Simulation summary

formula  system  method  remark  result
α-AlF3(01-12) with an added AlF3 monomer  added Al atom (originally bonded to 5 F) carrying 1 CO, 1.92 nm² slab cell  r2SCAN+rVV10  a state may be metastable  q_Bader(Al) 2.62 e; combined Bader charge of the ligands 0.02 e; distance the Al atom is displaced outwards 0.54 Å; shortest aluminum–surface bond length 1.79 Å; number of unbroken bonds between the Al atom and the surface 2
a-Al2O3 with an areal fluorine density of 7.2×10¹⁴ cm⁻²  top Al atom (originally bonded to 2 O and 2 F) carrying 1 TMEDA (TMEDA = tetramethylethylenediamine), 1.11 nm² slab cell  r2SCAN+rVV10  one patch of a glass that a learned potential made; the surface is metastable, as it has a lower form  q_Bader(Al) 2.59 e; combined Bader charge of the ligands 0.07 e; distance the Al atom is displaced outwards 0.04 Å; shortest aluminum–surface bond length 1.82 Å; number of unbroken bonds between the Al atom and the surface 3
Al_Ti defect in a TiN(111)/orthorhombic Hf0.5Zr0.5O2/TiN(111) capacitor  in the outermost electrode layer at interface 1, site coordinated by 3 N, 1 O and 1 Zr, areal density 6.3×10¹³ cm⁻²  GGA-PBEsol  one site in one model; includes another atom's leaving its site; unstable Bader basins  Bader partial charge of Al 0.39 e
amorphous AlOF  top Al atom (originally bonded to 4 F and 2 O) carrying 2 C2H5 (the surface has 2 F fewer), in a rebuilt form of the surface, 1.39 nm² cell  r2SCAN+rVV10  a state may be metastable; one site of one small amorphous model  q_Bader(Al) 2.50 e; combined Bader charge of the ligands -1.52 e; distance the Al atom is displaced outwards 0.10 Å; shortest aluminum–surface bond length 1.82 Å; number of unbroken bonds between the Al atom and the surface 3